First-principles data

1. ordered WSe0.5Te1.5 (No. 164): DFT (LDA) (remark: doubtful: it includes the strain energy of another functional's geometry) energy relative to the P3m1 order with 7% unlike pairs 1.311 meV/atom